With LC-ωPBE, we obtain for rock-salt BaTe (Fm-3m) (on the r2SCAN+rVV10 structure) a calculated band gap of 6.63 eV.
With AM05, we obtain for tetragonal FeTe (P4/nmm) a lattice parameter a of 3.691 angstrom and a c lattice constant of 6.408 angstrom. In the lab, FeTe (P4/nmm) shows a = 3.825, c = 6.291 Å (PbO structure).
Calculations on hexagonal iron germanide (using the r²SCAN-relaxed structure) with RPA yield an energy required to separate the solid into free neutral atoms of 4.08 eV/atom.
With r²SCAN0, we obtain for CdI2-type titanium dichloride (P-3m1, trigonal) a lattice parameter a of 3.721 angstrom and a c lattice constant of 6.075 angstrom. In experiments on it, a = 3.561, c = 5.875 Å.